Simulation summary

Task: estimate the r²SCAN+U, corrected for spin-orbit coupling result for monoclinic perovskite bismuth manganese trioxide [C2/c].
Answer: formation energy from the elements -1.59 eV/atom